| Compound | Symmetry | Case | Theory | Remark | Result |
|---|---|---|---|---|---|
| high-pressure orthorhombic FeP4(001) | - | slab thickness = 10.9 Å | r2SCAN+rVV10 | - | E_surf 1.5 J/m² |
| Ag3Pt2 | #84 | - | DFT-HSE06 | - | near-Fermi-level density of states (DOS, window half-width ≈ 0.2 eV) 0.348 states/eV per atom |
| ordered Mg0.5Hg0.5S | #8 | - | DFT-HSE06 | doubtful: it includes the strain energy of another functional's geometry | formation energy per atom -0.9 eV per atom |
| PtCs2SSe | #44 | neutral V_{Pt}, 35-atom supercell, elemental reference states | MS-PBEl | doubtful: it includes the strain energy of another functional's geometry | defect formation enthalpy ΔH_f 2.2 eV |
| NiZrP2 | P4/nmm | B substituting for P (8-fold site), 1 in 16 | MACE-MPA-0 (machine-learned potential) | - | substitution energy 1.6 eV |
| Ga2Ti4CN | #164 | vanadium at the titanium position (next to 3 C), 1-in-16 replacement | DFT-HSE06 | - | near-Fermi-level density of states (DOS, window half-width ≈ 0.4 eV) 0.290 states/eV per atom |
| ThLi2Rb2O4 | #12 | N_{O} (4-fold site), 1-in-16 replacement | DFT-r2SCAN | - | substitution energy 5.4 eV |
| InNb5(110) | #123 | slab thickness = 9.6 Å | HSEsol+SOC | - | work function Φ 4.7 eV |